Calculated properties

crystal & space group & functional & depth of the highest opposite-spin valence state below the valence band maximum [eV] \\
\hline
orthorhombic CsCuZn$_{2}$Se$_{3}$ & Ama2, orthorhombic & a calculation of effective masses (r2SCAN on HSE06's structure, without spin-orbit coupling) & 0.00 \\